Calculated properties

ReCsSe4 (I4_1/amd) was studied in DFT (PBEsol), where its harmonic mean of the directional hole effective masses equals 0.711 mₑ. Within DFT-LDA, Sr2TiMnO6 (Fm-3m) (+2.4% biaxial strain in the (001) plane, other dimensions held) (remark: doubtful) is found to have a harmonic mean of the directional hole effective masses of 2.629 mₑ and a strain energy per atom of 17.53 meV per atom. Zn6S5Se (P3m1) was studied in DFT (PBEsol), where its harmonic mean of the directional hole effective masses equals 0.411 mₑ. Within revPBE+D3(BJ), Mg2ZnO3 (P-3m1) (+2% uniaxial strain along [0001]) is found to have a harmonic mean of the directional hole effective masses of 1.087 mₑ, a strain energy per atom of 3.242 meV per atom and a stress along the uniaxial loading direction (positive for tension) of 5.625 GPa. Within rSCAN, Zn2SSe (R3m) is found to have a harmonic mean of the directional hole effective masses of 0.331 mₑ. Zn2As2O7 (C2/m) (-1% biaxial strain in the (010) plane) was studied in r2SCAN meta-GGA, where its harmonic mean of the directional hole effective masses equals 1.615 mₑ, its strain energy per atom equals 1.372 meV per atom and its average of the two in-plane principal stresses (tension taken as positive) equals -1.688 GPa. Within r2SCAN meta-GGA, ZrHfPb2O6 (Fm-3m) (remark: doubtful) is found to have a harmonic mean of the directional hole effective masses of 0.771 mₑ. Within r2SCAN+D3(BJ), ZrCl4 (P2/c) (remark: doubtful) is found to have a harmonic mean of the directional hole effective masses of 1.812 mₑ. MoW3Se8 (P-6m2) (-3% (0001) biaxial strain, out-of-plane dimension fixed) was studied in GFN1-xTB (tight binding), where its harmonic mean of the directional hole effective masses equals 0.955 mₑ, its strain energy per atom equals 21.72 meV per atom and its average of the two in-plane principal stresses (tension taken as positive) equals -6.492 GPa. YSc2N3 (P-3m1) was studied in mBJ, where its harmonic mean of the directional hole effective masses equals 0.400 mₑ. Within rev-vdW-DF2, Ge4SSe3 (Pm) (+0.5% uniaxial strain along [001]) (remark: doubtful) is found to have a harmonic mean of the directional hole effective masses of 0.466 mₑ. Within DFT (PBEsol), Zr3Se2S4 (P-1) (+1% (001) biaxial strain, out-of-plane dimension fixed) is found to have a harmonic mean of the directional hole effective masses of 0.698 mₑ. Within DFT (PBEsol), Al3GaN4 (P-43m) (-1.6% (001) biaxial strain) is found to have a harmonic mean of the directional hole effective masses of 0.919 mₑ, a strain energy per atom of 4.886 meV per atom and an average of the two in-plane principal stresses (tension taken as positive) of -4.618 GPa. K3Br2I (I4/mmm) was studied in DFT (PBEsol), where its harmonic mean of the directional hole effective masses equals 1.148 mₑ. Zn2Cd3S4Se (R3m) was studied in revPBE+D3(BJ), where its harmonic mean of the directional hole effective masses equals 0.393 mₑ, its G_VRH equals 17.50 GPa, its modulus of elasticity (Hill average) equals 48.00 GPa, its elastic tensor component C11 equals 88.14 GPa and its elastic tensor component C12 equals 46.54 GPa. B-Ta2O5 (C2/c) (at 6 GPa) was studied in vdW-DF-cx (remark: doubtful), where its harmonic mean of the directional hole effective masses equals 3.703 mₑ.